Calculated properties

Crystal; Case; Method; Remark; Smallest bond length d(Ti–O) [Å]; Longest Ti–O bond [Å]; Ti(surface)-O(adsorbate) bond distance [Å]
hydroxylated anatase TiO2(001) surface (4.7 terminal OH/nm²); "surface Ti atom (bonded to 5 O, and to O of the adsorbate; 1.5 Å below the adsorbate-free surface's top heavy atom) beside the adsorbed product of the step O-TiCl3* + H2O → O-TiCl2(OH)* + HCl (earlier: TiCl4 binds at O-H and loses Cl as HCl), adsorbed at an areal density of 0.78/nm²"; r²SCAN+rVV10; "the real surface's full reconstruction is left out; the product may have lower forms"; 1.82; 2.17; 2.00